Computed values

Task: estimate the GGA-PBEsol result for non-polar orthorhombic (Pbcn) Hf0.5Zr0.5O2 with Sc on 6.25% of the cation sites and Ta on 6.25% of the cation sites (stress-free, one quasi-random Hf14Zr14Sc2Ta2O64 cell) (remark: not checked against measurements).
Answer: E − E_Pca2_1 71.0 meV per formula unit

Task: estimate the B3LYP-D4/C-PCM with no outer waters result for aqueous [Zn(H3SiO4)(OH)(H2O)4] (octahedral, singlet, ligand bound by 1 O, protonated at O ×3; ligand, in any protonation state: silicate).
Answer: highest ν_harm 3830 cm⁻¹

Q: What does r2SCAN with HSE06 band edges give for interstitial Ti in zinc-blende AlAs (space group F-43m) (with the pure elements as reservoirs) (remark: a lower state may be missing; not checked against measurements)?
A: The E_form (EF at midgap) is 1.22 eV and the energetically most favorable charge state, Fermi level halfway between VBM and CBM is 1 e.

Q: What does ωB97M-V/SMD//B3LYP-D4 give for the reaction in which H2O2 oxidises the Ge–Ge bond of the germanium model fragment GeH(GeH3)F-GeH3 in an aqueous medium (3 additional explicit water molecules, 1 M etchant, single-step oxidation, alternative to the lowest pathway found) (remark: this method missed its lab check; ωB97M-V's barriers for Ge and SiGe are far above those from measured etch rates)?
A: The effective activation Gibbs energy at 25 °C (maximum rise above the lowest preceding minimum, reactants included) is 138.5 kJ/mol.

Q: What does BEEF-vdW on rescaled rev-vdW-DF2 geometries give for F in place of one Ti atom 2.2 Å below the TiN(100) surface (off-site relaxation of F) (remark: the same calculation in rev-vdW-DF2 missed its lab check on pure metals; metastable, as a structure with a displaced host atom lies lower; reference state: run without spin, though it may be magnetic)?
A: The impurity segregation energy, E(this site) − E(same site type 4.2 Å deep) is -0.77 eV.

Q: What does HSE06 on r2SCAN+rVV10 geometries give for polar orthorhombic (Pca21) HfO2 with Ti on 6.25% of the cation sites (zero stress, single Hf30Ti2O64 SQS, homogeneous polarization switching via the tetragonal phase) (remark: not checked against measurements)?
A: The polarisation switching barrier is 68.0 meV per formula unit.

Q: What does r2SCAN with a full core hole give for an O atom (of a hydroxyl; neighbours Ga at 1.91 Å (which has 5 O), In at 2.27 Å (6 O), In at 2.57 Å (6 O); H at 0.982 Å; 0.98 Å from the defect) at interstitial H (charge +1; as a hydroxyl; nearest metals Ga at 2.4 Å, In at 2.5 Å, In at 2.7 Å, In at 2.9 Å and In at 3.0 Å) in amorphous InGaZnO4 (1 eV broadening, energy scale calibrated to ZnO's measured peak) (remark: such values missed their lab check; a learned potential made the glass)?
A: The rising-edge energy at 0.25 Mb in the O K-edge absorption spectrum is 533.38 eV, the centre of gravity of the oxygen K-edge X-ray absorption spectrum over 528–548 eV is 539.52 eV, the oxygen K-edge absorption peak energy (1st of 4 peaks) is 536.0 eV, the position of the 2nd of 4 oxygen K-edge absorption peaks is 539.1 eV, the energy position of peak 3 of 4 in the O K-edge absorption spectrum is 542.3 eV and the X-ray absorption peak energy Ep (O K edge, 4th of 4 peaks) is 543.9 eV.

Q: What does PBE0-D3(BJ)/SMD//B3LYP-D4 give for the aqueous cleavage of the B-O bond of [B(OH)F2-OSiH3]⁻ (a cluster model of borosilicate glass) by F⁻ (3 further explicit waters, etchant at 1 mol/L, dissociative path) (remark: this method missed its lab check; no saddle was found, so a constrained structure stands in for it; in ωB97M-V/SMD it lies below a neighboring minimum, so is no barrier from that side; continuum solvation is poor at so high a charge)?
A: The Gibbs energy of the first transition state relative to the separated reactants (B-O breaks, 25 °C) is 117.7 kJ/mol and the G_rel(TS2) at 25 °C (B–F bond making, isolated reactants = 0) is 116.0 kJ/mol.

Q: What does r²SCAN give for an O atom (bonded to 1 In and 2 Ga; 2.71 Å from the defect) at an O vacancy holding one H (charge -1; as H on metal; the missing O was bonded to 4 Ga; nearest metals Ga at 1.7 Å, Ga at 2.0 Å, Ga at 2.2 Å, Ga at 2.2 Å and Ga at 3.3 Å) in amorphous indium gallium oxide with an atomic In:Ga ratio of 1:2 (remark: such values missed their lab check; a learned potential made the glass; it may ionize in a larger cell; metals trap two of the electrons, and in HSE06 such forms are almost never as stable as charge +1)?
A: The nuclear quadrupole coupling constant C_Q of ¹⁷O is 5.31 MHz and the EFG asymmetry parameter η is 0.59.

Q: What does DD-RSH-CAM give for interstitial ruthenium in Al5Y3O12 garnet (remark: a lower state may be missing; this method missed its lab check on levels)?
A: The spectral width of the emission at T = 300 K (e⁻ capture, initial q = +3) is 0.76 eV.

Q: What does r2SCAN+rVV10 give for a C atom (in C4F2; bonded to F and C, and to N of the surface) of reacted hexafluorobutadiene (split into C4F2 (on N and Ta) and 4 × F (on Ta)) on distorted cubic TaN(100) without adsorbates (surface concentration Γ = 0.65 nm⁻²) (remark: the thin slab distorts; the surface is metastable, as it has a lower form; other products may be lower)?
A: The length of the C–F bond is 1.32 angstrom, the bond distance R(C–C) is 1.37 angstrom, the C–N(surf) bond length is 1.41 angstrom and the z coordinate relative to the highest non-hydrogen atom of the slab without adsorbate is 1.7 angstrom.

Task: estimate the GGA-PBEsol result for the band of the antisymmetric Si-H stretch of SiH3 bonded to Ge (2 modes per cell) at the reacting site after the step SiH4(g) → SiH3* + H* (at the two atoms of one dimer (bare Ge and bare Ge)) on Si (001) (2×1 phase, H-capped elsewhere) (cell area 2.4 nm²) (remark: not checked against measurements; the product may have lower forms; rough, from few k-points).
Answer: total in-plane IR intensity per cell (both components added) 160 km/mol